Simulation summary

monoclinic CuYZn (C2/m, #12) was studied in PBEsol, where its electronic DOS in a window of about ±0.2 eV centered on the Fermi energy equals 0.659 states/eV per atom, its G_H equals 26.33 GPa, its Hill-averaged Young's modulus equals 71.71 GPa, its isotropically averaged Drude plasma energy equals 4.128 eV, its orientationally averaged ρλ figure of merit equals 13.63 10⁻¹⁶ Ω m² and its Poisson's ratio (Hill) equals 0.362.

CaYCuAg (F-43m) was studied in HSE06, where its electronic DOS in a window of about ±0.2 eV centered on the Fermi energy equals 0.676 states/eV per atom, its average Fermi velocity equals 6.153 10⁵ m/s, its G_H equals 24.09 GPa, its Hill-averaged Young's modulus equals 62.52 GPa, its elastic constant C11 equals 81.50 GPa and its elastic constant C12 equals 36.43 GPa.

Within LDA, orthorhombic BiCLaNi₂ (Cmcm, #63) is found to have an electronic DOS in a window of about ±0.2 eV centered on the Fermi energy of 0.727 states/eV per atom.

Sr2CuO3 (Immm) (+2% uniaxial strain along [001]) was studied in rev-vdW-DF2, where its electronic DOS in a window of about ±0.2 eV centered on the Fermi energy equals 0.129 states/eV per atom, its ΔE vs. the undeformed cell equals 2.882 meV atom⁻¹ and its axial stress under uniaxial loading (tensile positive) equals 3.247 GPa.

cubic Pd₃Zn (Pm3̄m, #221) ((001) in-plane biaxial strain of -0.75%) was studied in LDA, where its electronic DOS in a window of about ±0.2 eV centered on the Fermi energy equals 0.984 states/eV per atom, its average Fermi velocity equals 3.745 10⁵ m/s, its ΔE vs. the undeformed cell equals 0.703 meV atom⁻¹ and its ⟨σ_∥⟩ (tension positive) equals -1.010 GPa.

Within r²SCAN, rhombohedral Fe₂GaNi₂ (R3̄m, #166) is found to have an electronic DOS in a window of about ±0.2 eV centered on the Fermi energy of 0.789 states/eV per atom, a spin polarization P close to the Fermi level of -60.88 % and a maximum spin magnetic moment on a single atom of 2.877 μ_B.

Within HSE06, hexagonal BaGaPt (P6₃/mmc, #194) (remark: doubtful) is found to have an electronic DOS in a window of about ±0.2 eV centered on the Fermi energy of 0.616 states/eV per atom.

1T-ZrTe2 (P-3m1) (+4.5% uniaxial strain along [1-100]) was studied in HSE06+D3(BJ), where its electronic DOS in a window of about ±0.2 eV centered on the Fermi energy equals 0.185 states/eV per atom, its average Fermi velocity equals 4.673 10⁵ m/s, its ΔE vs. the undeformed cell equals 13.11 meV atom⁻¹ and its axial stress under uniaxial loading (tensile positive) equals 3.319 GPa.

Within LDA+U, hexagonal Ag₃DyGa₂ (P6/mmm, #191) (at the lattice parameters of DyCu₃Ga₂) (remark: doubtful: the cells may be in different spin or electronic states, so their differences needn't come from the stated change) is found to have an electronic DOS in a window of about ±0.2 eV centered on the Fermi energy of 0.441 states/eV per atom, a spin polarization P close to the Fermi level of 7.30 % and a maximum spin magnetic moment on a single atom of 5.084 μ_B.

monoclinic AuV (P2₁/m, #11) was studied in r²SCAN+SOC, where its electronic DOS in a window of about ±0.2 eV centered on the Fermi energy equals 0.877 states/eV per atom and its average Fermi velocity equals 3.341 10⁵ m/s.

Within HSE06, BaAs2 (P21/m) is found to have an electronic DOS in a window of about ±0.2 eV centered on the Fermi energy of 0.103 states/eV per atom.

Within HSE06, cubic AlGeNi (F4̄3m, #216) (external pressure of 12 GPa) is found to have an electronic DOS in a window of about ±0.2 eV centered on the Fermi energy of 0.256 states/eV per atom and an average Fermi velocity of 11.54 10⁵ m/s.